Computed values

Q: What does HSE06 give for In4NPSbAs (space group I-4)?
A: The energy of mixing from In4NPAs2 and In4NPSb2 in the I-4 structure is -3.009 meV/atom.